Simulation summary

r²SCAN with HSE06's shift predicts that amorphous Zn56Ge24In20 oxide (remark: a learned potential made the glass) has a refractive index at 633 nm of 1.962.

r²SCAN with HSE06's shift gives non-crystalline (ZnO)0.77(SiO2)0.23 (remark: a learned potential made the glass) a refractive index at 633 nm of 1.830.

r²SCAN with HSE06's shift gives amorphous Zn63Hf25Mg12 oxide (remark: a learned potential made the glass) a refractive index at 633 nm of 1.977.

r²SCAN with HSE06's shift gives non-crystalline In2O3–SnO2–ZnO (29 mol% In2O3, 45.2 mol% SnO2, 25.8 mol% ZnO) (remark: a learned potential made the glass) a refractive index at 633 nm of 2.106.

r²SCAN with HSE06's shift gives non-crystalline (In2O3)0.421(Al2O3)0.167(ZnO)0.254(SnO2)0.159 (remark: a learned potential made the glass) a refractive index at 633 nm of 2.023.

r²SCAN with HSE06's shift gives non-crystalline In2O3–ZnO (85.2 mol% In2O3, 14.8 mol% ZnO) (remark: a learned potential made the glass) a refractive index at 633 nm of 2.166.

r²SCAN with HSE06's shift gives amorphous Zn$_{26.6}$Hf$_{12.7}$Sn$_3$O$_{57.8}$ (remark: a learned potential made the glass) a refractive index at 633 nm of 2.047.

r²SCAN with HSE06's shift predicts that amorphous In67Sn33 oxide (remark: a learned potential made the glass) has a refractive index at 633 nm of 2.125.